Compound  System  Functional  Remark  Electron affinity (from the bulk band edge, mean of both faces) [eV]
a free-standing (111) film of 2 cation layers cut from cubic (Fm-3m) HfO2  bare  one-shot HSE06 on r2SCAN+rVV10 orbitals and geometries  not checked against measurements; the k-mesh can miss a band edge  2.25